Simulation summary

compound, symmetry, system, theory, electron affinity χ [eV]
In3PAsSb, Imm2, "(1 0 0)-oriented surface, thickness t = 8.9 Å", DFT (PBE), 4.1